DFT results

SmIrIn2 (Cmcm) by DFT-r2SCAN → ħΩ_p 4.1 eV, rms Fermi velocity 0.51 ×10⁶ m/s, spin-summed Fermi-level DOS 0.57 per eV per atom, EPC constant λ 0.49, transport electron-phonon coupling constant 0.50, phonon energy at 50% of the integrated transport EPC strength λtr 9.4 meV
Ni2FeO4 (Fd-3m) by DFT-PBEsol → plasma frequency of the minority-spin carriers 1.9 eV, minority-spin density of states at the Fermi level 0.40 per eV per atom, minority-spin electron-phonon coupling constant λ 1.11, minority-spin transport electron-phonon coupling constant 1.15